Simulation summary

With PBEsol, we obtain for GaSbPAs in R3m, rhombohedral (on the lattice of GaAlPAs) a computed band gap of 0.0 eV. With MACE-MPA-0 (machine-learned potential), we obtain for Ti3V3GeSi2 in P-62m an elastic constant C44 of 107.3 GPa, a Poisson's ratio (Hill average) of 0.268, a longitudinal speed of sound in a polycrystal of 6.829 km/s, a transverse speed of sound in a polycrystal of 3.845 km/s and an elastic Debye temperature of 520.8 K.